When SrMgPtGe2 [I-4m2] is calculated with PET-MAD-S 1.6 (machine-learned potential), the incompressibility is 72 GPa.
When Ta2GaC [R-3m] is calculated with LAK, the electronic density of states near the Fermi level (within about 0.2 eV) is 0.500 states/eV per atom, the average electron speed at the Fermi level is 4.973 10⁵ m/s and the energy per atom referenced to the R3m structure is 120.8 meV per atom.
We ran r²SCAN+D3(BJ)-ATM on ZnMgO2 [Pmmn] and found that its orientationally averaged electronic relative permittivity εr,∞ is 3.745 and its long-wavelength index of refraction (isotropic average) is 1.935.
We ran PBEsol on CoPS [Pmn21] (+2% uniaxial strain along [100], other dimensions held) (remark: without LO-TO splitting) and found that its ω_max(Γ) is 453 cm⁻¹.
We ran LDA on Pd3PtAu2In6 [Immm] (remark: doubtful: it includes the strain energy of another functional's geometry) and found that its energy relative to the composition-weighted average of PdPtIn2 and PdAuIn2 in their Fm-3m forms is -7.396 meV per atom.
When LiYSe2 [P-3m1] is calculated with HSE06, the calculated band gap Eg is 2.39 eV.
We ran PBEsol on Y2Sc2O [P4/mmm] and found that its cell length a is 4.953 angstrom, its cell parameter along the c axis is 4.246 angstrom, its theoretical density is 4.523 g/cm³ and its mean nearest-neighbor separation is 2.492 angstrom.
When Ga3SbNAs3 [Amm2] is calculated with HSE06, the electronic density of states near the Fermi level (within about 0.2 eV) is 0.294 states/eV per atom.
We ran r2SCAN on NbPd2 [Immm] (-2% biaxial strain parallel to (100)) and found that its distance from niobium to the furthest atom in its first coordination sphere is 2.897 angstrom and its strain component in the direction normal to (100) is 2.456 %.
When Sc2AlN3 [Immm] ([001] axis strained uniaxially by -1.5%) is calculated with PET-MAD-S 1.6+D3(BJ) (machine-learned potential), the E_strained − E_unstrained is 3.345 meV per atom and the applied uniaxial stress (σ > 0 for tension) is -7.141 GPa.
When V2MoO8 [Cmm2] is calculated with PBEsol (remark: doubtful), the orientationally averaged electronic relative permittivity εr,∞ is 6.428 and the long-wavelength index of refraction (isotropic average) is 2.535.
When Ag2SnCdCl6 [R3] is calculated with r2SCAN, the atomic volume is 25.6 Å^3/atom.